Computed values

a-InGaZnO₄ (cooled at 270 K/ps) with interstitial O, at a site where it rests at charge 0 as a peroxide ion, with O bonded to Ga at 1.84 Å, Zn at 2.01 Å, and O bonded to In at 2.13 Å by HSE06 (relaxed in HSE06) (remark: a learned potential made the glass; not checked against measurements, and a related check on crystals missed; one site in one model; a lower form of another sort isn't counted) → acceptor level (0/-1) below Ec 0.76 eV, double acceptor level (-1/-2) below Ec 1.28 eV, acceptor level (0/-1) above Ev 1.64 eV, double acceptor level (-1/-2) above Ev 1.13 eV
N_O defect in a-In-Ga-O (In/Ga = 3/1), O site originally coordinated by Ga (1.97 Å) and three In (2.12, 2.19 and 2.32 Å) by hybrid DFT (HSE06) (remark: a learned potential made the glass; not checked against measurements, and a related check on crystals missed; the RPA puts such levels lower in energy; one site in one model) → transition level (+1/-1) below Ec 0.32 eV
V_O in amorphous Ga-Zn-O (Ga:Zn = 1:5 at. ratio), number of atoms: 150, sample index: 1 by DD-PBE0 (remark: a learned potential made the glass; not checked against measurements; corrected for the glass's own relaxation) → CTL (+2/0) depth from the CBM, most stable site at each charge 0.38 eV
N occupying the oxygen site in amorphous 1:4:1 In-Ga-Zn oxide, at an O site with original bond lengths of 1.85, 1.90 and 2.13 Å (Ga–O) and 2.20 Å (Zn–O) by DFT (r2SCAN) (remark: a learned potential made the glass; not checked against measurements, and a related check on crystals missed; the RPA puts such levels lower in energy; one site in one model; includes a lasting rearrangement of the glass) → transition level (+1/-1) below Ec 0.68 eV
N_O defect in a-Ga-Zn-O (Ga/Zn = 2/1), O site, originally CN = 3 with r(O–Ga) = 1.83, 1.94 Å and r(O–Zn) = 2.09 Å by hybrid DFT (HSE06) (remark: a learned potential made the glass; not checked against measurements, and a related check on crystals missed; a single hole may be bound too weakly; one site in one model; includes a lasting rearrangement of the glass) → donor level (+1/0) below Ec 1.75 eV, donor level (+1/0) above Ev 1.56 eV
Cl_O defect in a-Ga-Zn-O (Ga/Zn = 1/1), O site, originally CN = 3 with r(O–Ga) = 1.84, 1.86 Å and r(O–Zn) = 1.94 Å by HISS (remark: a learned potential made the glass; not checked against measurements; one site in one model; includes a lasting rearrangement of the glass) → transition level (+1/-1) below Ec 0.11 eV
N on O's site in amorphous In-Zn oxide (In:Zn = 1:5), at an O site originally bonded to Zn at 1.98 Å, Zn at 2.01 Å, In at 2.16 Å, In at 2.23 Å by HISS (remark: a learned potential made the glass; not checked against measurements, and a related check on crystals missed; one site in one model) → transition level (+1/-1) below Ec 1.04 eV, transition level (+1/-1) above Ev 1.83 eV
N on O's site in amorphous In-Ga-Zn oxide (In:Ga:Zn = 1:2:1), at an O site originally bonded to Zn at 1.87 Å, Zn at 1.91 Å, In at 1.99 Å by hybrid DFT (HSE06) (remark: a learned potential made the glass; not checked against measurements, and a related check on crystals missed; a single hole may be bound too weakly; one site in one model; includes a lasting rearrangement of the glass) → donor level (+1/0) below Ec 1.01 eV, acceptor level (0/-1) below Ec 0.76 eV, donor level (+1/0) above Ev 1.85 eV, acceptor level (0/-1) above Ev 2.10 eV
O interstitial in amorphous In-Ga-Zn-O (In:Ga:Zn = 3:1:1), site where the defect of charge 0 relaxes into a peroxide species, one O with Zn and Ga neighbors at 1.97 and 2.04 Å, its partner with In neighbors at 2.09 and 2.19 Å by DFT (r2SCAN) (remark: a learned potential made the glass; not checked against measurements, and a related check on crystals missed; a single hole may be bound too weakly; one site in one model) → acceptor level (0/-1) below Ec -0.22 eV, double acceptor level (-1/-2) below Ec 0.80 eV, acceptor level (0/-1) above Ev 1.35 eV, double acceptor level (-1/-2) above Ev 0.34 eV
self-trapped holes (a peroxide at charge +2) in amorphous In-Zn oxide (In:Zn = 1:1), on atoms within a few Å of an O site at the top of the valence band, originally bonded to Zn at 1.90 Å, Zn at 1.92 Å, In at 2.13 Å by DFT (r2SCAN) (remark: a learned potential made the glass; not checked against measurements, and a related check on crystals missed; a single hole may be bound too weakly; one site in one model; includes a lasting rearrangement of the glass; the holes would rather be in the valence band) → double donor level (+2/+1) below Ec 1.17 eV, double donor level (+2/+1) above Ev -0.30 eV
F_O defect in a-In-Ga-O (In/Ga = 1/5), O site, d(Ga–O) = 1.85, 1.87, 1.95 Å in the defect-free cell by hybrid DFT (HSE06) (remark: a learned potential made the glass; not checked against measurements; one site in one model; may include the glass's own relaxation; the ion has left its site, so it's more like an interstitial near a neutral vacancy) → transition level (+1/-1) below Ec -0.36 eV
peroxide defect formed by hole self-trapping (charge state +2) in amorphous In-Ga-Zn-O (In:Ga:Zn = 1:3:6), VBM-site average by hybrid DFT (HSE06) (remark: a learned potential made the glass; not checked against measurements, and a related check on crystals missed) → transition level (+2/0) below Ec 1.99 eV, transition level (+2/0) above Ev 0.64 eV
F_O defect in a-In-Ga-O (In/Ga = 2/1), at an O position whose bonds measured 1.92 and 1.93 Å to Ga and 2.12 and 2.17 Å to In before the defect was created by HISS (remark: a learned potential made the glass; not checked against measurements; one site in one model) → transition level (+1/-1) below Ec -1.05 eV
interstitial O in amorphous In-Ga oxide (In:Ga = 1:2), at a site where it rests at charge 0 as a peroxide ion, with O bonded to Ga at 1.88 Å, Ga at 2.12 Å, and O bonded to Ga at 2.00 Å, Ga at 2.01 Å by hybrid DFT (HSE06) (remark: a learned potential made the glass; not checked against measurements, and a related check on crystals missed; the RPA puts such levels lower in energy; one site in one model; includes a lasting rearrangement of the glass) → transition level (0/-2) below Ec 1.51 eV
interstitial O in amorphous In-Ga-Zn oxide (In:Ga:Zn = 2:1:3), at a site where it rests at charge 0 as a peroxide ion, with O bonded to Zn at 1.99 Å, Zn at 2.01 Å, Zn at 2.41 Å, and O bonded to Zn at 2.05 Å, Zn at 2.18 Å, In at 2.27 Å by DD-PBE0 (remark: a learned potential made the glass; not checked against measurements, and a related check on crystals missed; one site in one model; includes a lasting rearrangement of the glass) → transition level (0/-2) below Ec 0.87 eV, transition level (0/-2) above Ev 2.02 eV
N on O's site in amorphous In-Zn oxide (In:Zn = 5:1), at an O site originally bonded to In at 2.04 Å, In at 2.11 Å, In at 2.15 Å by DFT (r2SCAN) (remark: a learned potential made the glass; not checked against measurements, and a related check on crystals missed; a single hole may be bound too weakly; one site in one model; the holes would rather be in the valence band) → donor level (+1/0) below Ec 0.84 eV, donor level (+1/0) above Ev -0.09 eV
N occupying the oxygen site in amorphous 2:3:1 In-Ga-Zn oxide, at an O position whose bonds measured 1.87 and 2.04 Å to Ga and 2.26 and 2.41 Å to In before the defect was created by HISS (remark: a learned potential made the glass; not checked against measurements, and a related check on crystals missed; one site in one model; may include the glass's own relaxation) → transition level (+1/-1) below Ec 1.72 eV, transition level (+1/-1) above Ev 1.90 eV
holes self-trapped as a peroxide in the +2 charge state in amorphous indium zinc oxide (In:Zn atomic ratio 1:3), localized within a few Å of a VBM O site, initial d(O–Zn) = 1.93, 1.96, 1.97, 2.01 Å by hybrid DFT (HSE06) (remark: a learned potential made the glass; not checked against measurements, and a related check on crystals missed; one site in one model) → transition level (+2/0) below Ec 1.42 eV, transition level (+2/0) above Ev 0.55 eV
O interstitial in amorphous In-Ga-Zn-O (In:Ga:Zn = 4:2:3), at a site where it rests at charge 0 as a peroxide ion, with O bonded to Ga at 1.96 Å, Zn at 2.07 Å, and O bonded to Zn at 2.19 Å, In at 2.29 Å, In at 2.37 Å by DFT (r2SCAN) (remark: a learned potential made the glass; not checked against measurements, and a related check on crystals missed; a single hole may be bound too weakly; one site in one model) → acceptor level (0/-1) below Ec 0.18 eV, double acceptor level (-1/-2) below Ec 0.54 eV, acceptor level (0/-1) above Ev 0.99 eV, double acceptor level (-1/-2) above Ev 0.63 eV
O interstitial in amorphous In-Ga-Zn-O (In:Ga:Zn = 3:1:2), where, in charge state 0, a peroxide bond joins an O lying 1.92 Å from Ga and 1.98 Å from Zn to an O lying 2.02 and 2.09 Å from two Ga atoms by hybrid DFT (HSE06) (remark: a learned potential made the glass; not checked against measurements, and a related check on crystals missed; the RPA puts such levels lower in energy; one site in one model) → transition level (0/-2) below Ec 0.57 eV
interstitial O in amorphous Ga-Zn oxide (Ga:Zn = 5:1), at a site where it rests at charge 0 as a peroxide ion, with O bonded to Ga at 1.89 Å, and O bonded to Ga at 1.93 Å, Ga at 1.96 Å by DFT (r2SCAN) (remark: a learned potential made the glass; not checked against measurements, and a related check on crystals missed; a single hole may be bound too weakly; one site in one model) → acceptor level (0/-1) below Ec 0.72 eV, double acceptor level (-1/-2) below Ec 1.46 eV, acceptor level (0/-1) above Ev 1.44 eV, double acceptor level (-1/-2) above Ev 0.70 eV
N_O in a-In₂O₃, at an O site with original In–O bond lengths of 2.15, 2.17, 2.20 and 2.33 Å by HSE06 (relaxed in HSE06) (remark: a learned potential made the glass; not checked against measurements, and a related check on crystals missed; one site in one model) → donor level (+1/0) below Ec 0.64 eV, acceptor level (0/-1) below Ec 0.55 eV, transition level (+1/-1) above Ev 1.45 eV, donor level (+1/0) above Ev 1.40 eV, acceptor level (0/-1) above Ev 1.49 eV